Computed values

When cubic Mn2CuCd (space group F-43m) is calculated with r²SCAN, the formation energy is 0.05 eV atom⁻¹. We ran SevenNet-l3i5 (machine-learned potential) on Rb2CuAuCl2Br4 (space group I4/mmm) and found that its formation energy is -1.02 eV atom⁻¹. When monoclinic Ba3Ca3CdAu4 (space group Cm) is calculated with PBEsol, the V/N is 30.3 Å^3/atom. When tetragonal CuAuSn (space group I4/mmm) ((001)-plane biaxial strain: +3%) is calculated with SevenNet-l3i5 (machine-learned potential), the V/N is 19.4 Å^3/atom. When tetragonal Pt6AgAuZn4 (space group I4/mmm) is calculated with PBEsol, the V/N is 14.6 Å^3/atom. We ran r²SCAN on orthorhombic Li3N (space group Cmcm) and found that its median energy of optical transitions is 5.604 eV and its relative energy E_rel (reference: Pm-3m structure) is -9.22 meV atom⁻¹. We ran PBEsol on trigonal Ba3FeNb2O9 (space group P-3m1) and found that its calculated E_gap is 0.00 eV. When BaPtIrGe2 (space group I-4m2) is calculated with MS0, the formation energy is -0.70 eV atom⁻¹. When monoclinic C2H6O6 (space group P21/c) is calculated with HSE06+D3, the longest O bond length in the first coordination shell is 1.363 Å. We ran HSE06+D3(BJ) on monoclinic C2As2F12N2Te4 (space group P21/c) (pressure: 1 GPa) (remark: doubtful) and found that its m_e* is 2.15 mₑ. When rhombohedral LuCo (space group R-3m) is calculated with PET-OMat-S (machine-learned potential) (remark: without LO-TO splitting), the highest Γ-point phonon frequency is 176 1/cm. When trigonal NaCu2LaAs2 (space group P-3m1) is calculated with PBEsol, the density of states N(E) averaged over approximately E_F ± 0.2 eV is 0.115 states/eV per atom.